Computed values

Compound & Space group & Theory & K0 [GPa] \\
\hline
ordered Cu2Te2.5Se0.5 & Pmmn & r²SCAN+rVV10 & 62 \\
NaOH·H2O & Pbca & r²SCAN+rVV10 & 30 \\